First-principles data

Crystal  Space group  Method  Plasma frequency along the b axis [eV]  c-axis plasma energy ħω_p [eV]
KTaTe3  Pnma  r2SCAN  0.48  0.17